First-principles data

With DFT (r2SCAN), we obtain for CuBSe2 [I-42d] (remark: a coarse k-mesh leaves it low) an ion-clamped dielectric constant of 8.5.

With DFT (r2SCAN), we obtain for magnesia [Fm-3m] (remark: a coarse k-mesh leaves it low) an ion-clamped dielectric constant of 3.0. As measured, it has an electronic permittivity of 3 (NaCl type).

With DFT (r2SCAN), we obtain for cadmium sulphide [F-43m] (remark: a coarse k-mesh leaves it low) an ion-clamped dielectric constant of 5.4. In experiments on CdS (F-43m), the electronic permittivity is 5.27 (zincblende).

With DFT (r2SCAN), we obtain for cadmium selenide [F-43m] (remark: a coarse k-mesh leaves it low) an ion-clamped dielectric constant of 6.4. As measured, CdSe (P63mc) has an electronic permittivity of 6.1.